{"compound": "Bi7Ta3O18", "space_group": "P1", "system": "Ta on Bi's site, site 1a at 0.62 0.8 0.62", "method": "HSE06 hybrid DFT", "remark": "further charges may be stable", "(0/2+) charge transition level above the VBM [eV]": 3.01, "(0/2+) charge transition level below the CBM [eV]": 0.65}
{"compound": "KSb", "space_group": "P21/c, monoclinic", "system": "point defect Se_Sb, at (0.32, 0.6, 0.29) on a 4e lattice site", "method": "r2SCAN+rVV10 with HSE06 band edges", "(0/1+) charge transition level above the VBM [eV]": 0.54, "(0/1+) charge transition level below the CBM [eV]": 0.69, "(1−/0) charge transition level above the VBM [eV]": 0.79, "(1−/0) charge transition level below the CBM [eV]": 0.44}
{"compound": "Cu2MgSnTe4", "space_group": "I-4", "system": "Li on Mg's site", "method": "r2SCAN+rVV10 with HSE06 band edges", "(1−/0) charge transition level above the VBM [eV]": 0.05, "(1−/0) charge transition level below the CBM [eV]": 0.66}
{"compound": "hafnium orthosilicate (HfSiO4)", "space_group": "I41/amd, tetragonal", "system": "N_O–Al_Si complex", "method": "HSE06 hybrid DFT", "remark": "Al_Si–N_O(+6) has rearranged away from the named sites; Al_Si–N_O(+6) may not be converged; Al_Si–N_O(+4) has rearranged away from the named sites", "(4+/6+) charge transition level above the VBM [eV]": 0.46, "(4+/6+) charge transition level below the CBM [eV]": 6.78}
{"compound": "kyanite-type Al2GeO5", "space_group": "P-1, triclinic", "system": "point defect v_O, Wyckoff site 2i, x = 0.25, y = 0.51, z = 0.73", "method": "DD-RSH-CAM", "remark": "further charges may be stable", "(0/2+) charge transition level above the VBM [eV]": 4.19, "(0/2+) charge transition level below the CBM [eV]": 3.93}
{"compound": "LaCuSe2", "space_group": "P21/c, monoclinic", "system": "point defect Cu_i", "method": "HSE06 hybrid DFT", "(0/1+) charge transition level above the VBM [eV]": 1.71, "(0/1+) charge transition level below the CBM [eV]": 0.02}
{"compound": "ordered Mg0.5Hg0.5S", "space_group": "P3m1, trigonal", "system": "point defect Al_Mg", "method": "HSE06 hybrid DFT", "(0/1+) charge transition level above the VBM [eV]": 1.71, "(0/1+) charge transition level below the CBM [eV]": 0.02}
{"compound": "wurtzite gallium(III) nitride", "system": "In_Ga–C_Ga complex", "method": "HSE06 hybrid DFT", "(1+/2+) charge transition level above the VBM [eV]": 0.43, "(1+/2+) charge transition level below the CBM [eV]": 2.77, "(0/1+) charge transition level above the VBM [eV]": 3.00, "(0/1+) charge transition level below the CBM [eV]": 0.20}